Simulation summary

[HSE] 4H-silicon carbide, fluorine substitutional on carbon complexed with a vanadium substitutional on silicon, in its lowest form at each charge (remark: not checked against measurements): change in formation energy at a hydrostatic volume change of -1.5% (charge +2, Fermi level at the valence band top) = 175 meV, change in formation energy at a hydrostatic volume change of +1.5% (charge +2, Fermi level at the valence band top) = -178 meV, change in formation energy at -2% biaxial strain in the (001) plane (charge +2, Fermi level at the valence band top) = 583 meV, change in formation energy at +2% biaxial strain in the (001) plane (charge +2, Fermi level at the valence band top) = -313 meV, change in formation energy at -1% strain under uniaxial stress along [100] in the most favourable orientation (charge +2, Fermi level at the valence band top) = 211 meV, change in formation energy at +1% strain under uniaxial stress along [100] in the most favourable orientation (charge +2, Fermi level at the valence band top) = -27 meV
[optB88-vdW//rev-vdW-DF2] reaction Cu(P(CH3)3)(Cp)* → Cu(P(CH3)3)* + (Cp)* on Cu(111) (remark: this method puts whole depositions too far uphill): reaction energy (each species adsorbed separately) = -0.21 eV
[r²SCAN] non-crystalline In–Ga–Zn oxide with [In]:[Ga]:[Zn] = 2:1:3, O atom (of a hydroxyl; neighbours Zn at 2.00 Å (which has 4 O), In at 2.14 Å (5 O), In at 2.15 Å (5 O); H at 0.980 Å; 0.98 Å from the defect) at an O vacancy with two H 3.6 and 3.9 Å away (charge +2; as one H on metal and a hydroxyl; the missing O was bonded to 1 In and 3 Zn; the metals nearest to the vacant site are Zn at 1.7 Å, Zn at 2.2 Å, Zn at 2.2 Å, In at 2.5 Å and Zn at 3.0 Å) (remark: such values missed their lab check; a learned potential made the glass): quadrupole coupling C_Q of ¹⁷O = -5.53 MHz, field-gradient asymmetry η = 0.11
[r²SCAN] interstitial La atom in densified a-SiO2, charge +1, mean over cells (remark: the glass is a bond-switching model): Bader charge of La (at the transition state of migration) = 1.82 e, net spin moment (at the transition state of migration) = 0.0 μB, distance from La to its nearest atom (at the transition state of migration) = 2.21 Å, strain energy of the glass (at the transition state of migration) = 5.47 eV
[rev-vdW-DF2] α-cristobalite SiO2(101) surface with 4.9 single silanol groups per nm², band of the O-C stretch of CH3 bonded to O (the 3rd highest in wavenumber of 3 such; one mode per cell) at the reacting site before the step O-Hf(OMe)3* + H2O → O-Hf(OH)(OMe)2* + MeOH (earlier: Hf(OMe)4 monomer binds at O-H and loses OMe as MeOH), 1.6 nm² cell: mean length of the stretching bonds = 1.431 Å
[TASK] V_S + Cl near the interface of amorphous Al2O3 on single-layer MoS2, 1.5 Å into the monolayer MoS2 from interface 1 (remark: one site in one model; one charge is only metastable; a broken-symmetry spin state; the same calculation in HSE06 missed its lab check): transition level above valence band of monolayer MoS2 (-1/-2) = 2.18 eV
[HSE] nitrogen vacancy near the Al2O3/Al0.25Ga0.75N(0001) interface, 4.0 Å into the Al0.25Ga0.75N from interface 1, the Ga face, (0001), of Al0.25Ga0.75N against Al2O3 (remark: one site in one model; this method missed its lab check): transition level above valence band of Al0.25Ga0.75N (+3/+1) = 0.61 eV, transition level above valence band of Al0.25Ga0.75N (+1/0) = 3.32 eV, transition level above valence band of Al0.25Ga0.75N (0/-1) = 3.56 eV
[DLPNO-CCSD(T)/CBS//B3LYP-D4 plus ωB97M-V/SMD solvation] rupture of the silicon–carbon bond of the low-k organosilicate model compound Si(OH)2F-CH3 by the combined action of HF and H3O⁺ in an aqueous medium, 3 further explicit waters, etchant at 1 mol/L, its parts already together, associative path (remark: this method missed its lab check; the change with temperature is unreliable): log10 of the Eyring rate per bond in s⁻¹ (80 °C, 1 mol/L of preassociated etchant) = -11.8
[r²SCAN] non-crystalline In-Zn oxide of metal composition In:Zn = 1:3, Zn atom (bonded to 4 O at 1.90 to 2.13 Å), defect-free, quenched sample 5 (remark: such values missed their lab check; a learned potential made the glass): quadrupole coupling C_Q of ⁶⁷Zn = 25.8 MHz, field-gradient asymmetry η = 0.35
[HSE06 on r2SCAN geometries] non-crystalline In–Ga–Zn oxide with [In]:[Ga]:[Zn] = 1:2:1, O atom (bonded to 1 In, 1 Ga and 1 Zn at 1.85 to 2.06 Å), defect-free, quenched sample 8 (remark: such values missed their lab check; a learned potential made the glass): quadrupole coupling C_Q of ¹⁷O = 4.71 MHz
[PBEsol + Kubo-Greenwood] aluminum (No. 225), randomly placed Ar atoms on Al sites, 2.9 per 100 lattice sites, atoms at rest, averaged over directions (remark: many defects may have changed form on relaxing): residual resistivity = 9.7 μΩ cm, residual resistivity per defect concentration = 3.4 μΩ cm per % of sites
[HSE] zircon-type ZrSiO4, missing oxygen atom complexed with a missing oxygen atom, charge +1, spin 1/2, about C2v symmetry, nucleus: Zr with 6 O at 2.11 to 2.23 Å, 2.95 Å from the atom with the most spin (remark: hardly checked against measurements for such a metal; much of the isotropic part may be the PAW potential's error; the isotropic part is numerically unsure by about 3 MHz; the orbital term is left out, and may be large; the isotropic part lacks core polarization): principal ⁹¹Zr hyperfine value (smallest in size) = 23.9 MHz, principal ⁹¹Zr hyperfine value (middle in size) = 33.0 MHz, principal ⁹¹Zr hyperfine value (largest in size) = 40.7 MHz
[r2SCAN on HSE06 geometries] rutile titanium dioxide (No. 136), missing oxygen atom, charge 0, spin 1, about C1 symmetry, nucleus: O with 3 Ti at 1.87 to 2.00 Å, 9.32 Å from the atom with the most spin: net spin on the atom (in its Voronoi cell) = 0.011 electrons
[r²SCAN] non-crystalline In–Ga–Zn oxide with [In]:[Ga]:[Zn] = 2:3:1, Ga atom (bonded to 4 O; 3.24 Å from the defect) at an O vacancy holding two H (charge +2; as one H on metal and a hydroxyl; the missing O was bonded to 1 In and 2 Ga; nearest metals Ga at 1.8 Å, In at 2.2 Å, Ga at 2.5 Å, Ga at 3.4 Å and Ga at 3.8 Å) (remark: not checked against measurements; a learned potential made the glass; without the cell's charged background, about 0.2 eV higher per unit of positive charge; with the core hole its sign may differ): initial-state Ga 1s binding-energy shift (relative to its element's mean in the defect-free film) = 0.03 eV, initial-state Ga 1s binding-energy shift (relative to the same atom without the defect) = -0.09 eV
[r2SCAN on r2SCAN+rVV10 geometries] bare monoclinic HfO2(001), surface O atom (bonded to 2 Hf, and to Zn of the adsorbate; level with the adsorbate-free surface's top heavy atom; one of 2 alike) beside intact adsorbed ZnEt2, coverage 0.95 per nm² (remark: the surface is metastable, as it has a lower form): Bader charge of O (ground state) = -1.30 e, Bader charge of O (with the core hole, counting its charge) = -0.79 e
[rev-vdW-DF2] the reaction IrF6* → IrF5* + F* on Al/Ir-terminated IrAl(110) precovered with 7.8 H per nm², 1.02 nm² cell (remark: this method missed its lab check on clean surfaces' barriers; the layer rearranges into a higher form than its reference, and a lower one may exist): energy of the transition state relative to the gas-phase reactant = -4.27 eV
[HSE] carbon (No. 227), niobium substitutional, charge -1, spin 1, about Td symmetry, nucleus: Nb with 12 C at 1.90 to 2.59 Å, part of the defect and with the most spin (remark: transition-metal guests' couplings missed their lab check; much of the isotropic part may be the PAW potential's error; the PAW potential put a test molecule's isotropic part far off; the orbital term is left out, and may be large): principal ⁹³Nb hyperfine value (smallest in size) = -94.1 MHz, principal ⁹³Nb hyperfine value (middle in size) = -94.1 MHz, principal ⁹³Nb hyperfine value (largest in size) = -94.1 MHz, core-polarization part of the isotropic ⁹³Nb hyperfine coupling = -31.3 MHz
[r2SCAN on r2SCAN+rVV10 geometries] clean (10-10) surface of wurtzite ZnO, Si atom (in SiH2; bonded to 2 H, and to 2 O of the surface) of the adsorbed product of the step SiH3* → SiH2* + H* (earlier: SiH3(NiPr2) dissociates at its bond to NiPr2), coverage 0.75 per nm² (remark: the product may have lower forms): Bader charge of Si (ground state) = 2.92 e, Bader charge of Si (with the core hole, counting its charge) = 2.56 e, adsorbate's gain of Bader electrons with the core hole (which overstates the charge transfer) = 0.52
[PBEsol on HSE06 geometries] c-boron nitride, hydrogen at an interstitial site complexed with hydrogen at an interstitial site, charge +1, spin 1/2, about C3v symmetry, nucleus: N with 1 H at 0.98 Å and 3 B at 1.54 Å, 3.71 Å from the atom with the most spin (remark: this charge is never the stable one): isotropic ¹⁴N hyperfine coupling a = 6.37 MHz, axial ¹⁴N hyperfine coupling b (A∥ = a + 2b) = 1.35 MHz, quadrupole coupling eQVzz/h of ¹⁴N = 1.30 MHz, net spin on the atom (in its Voronoi cell) = 0.018 electrons
[HSE06 on r2SCAN geometries] non-crystalline Ga2O3, Ga atom (bonded to 6 O; 3.21 Å from the defect) at an O vacancy (charge 0; the missing O was bonded to 3 Ga; nearest metals Ga at 1.7 Å, Ga at 1.7 Å, Ga at 2.1 Å, Ga at 3.1 Å and Ga at 3.2 Å) (remark: such values missed their lab check; a learned potential made the glass): quadrupole coupling C_Q of ⁷¹Ga = 16.7 MHz
[ωB97M-V//ωB97X-D3(BJ)] gas-phase ion-pair formation e⁻ + WO2(OtBu)2 → WO2(OtBu)⁻ + OtBu⁺ (rearranged) + e⁻ (remark: not checked against measurements): thermochemical threshold energy at 0 K = 8.53 eV
[TASK on r2SCAN geometries] F-43m AlAs host with silicon incorporated at 3.12% of the arsenic lattice positions (6.8×10²⁰ cm⁻³), periodic array of neutral dopants, at the undoped r2SCAN lattice, no spin-orbit coupling (remark: the same calculation in HSE06 missed its lab check): calculated change in the band gap on doping (between the host-like band edges) = -0.151 eV
[rev-vdW-DF2//r2SCAN+rVV10] EtOH adsorbed on hydroxylated α-Al2O3(1-102), with 4.1 terminal OH and 4.1 bridging OH per nm², coverage 0.82 per nm², intact (remark: not checked against measurements): adsorption energy (negative if bound) = -1.65 eV
[r²SCAN] non-crystalline Ga-Zn oxide of metal composition Ga:Zn = 1:1, O atom (bonded to 2 Ga and 1 Zn; 3.21 Å from the defect) at an O vacancy holding one H (charge -1; as H on metal; the missing O was bonded to 2 Ga and 2 Zn; nearest metals Ga at 1.1 Å, Ga at 1.7 Å, Zn at 2.3 Å, Zn at 2.4 Å and Zn at 3.5 Å) (remark: not checked against measurements; a learned potential made the glass; metals trap two of the electrons; without the cell's charged background, about 0.2 eV higher per unit of positive charge; with the core hole its sign may differ): initial-state O 1s binding-energy shift (relative to its element's mean in the defect-free film) = -0.10 eV, initial-state O 1s binding-energy shift (relative to the same atom without the defect) = -0.22 eV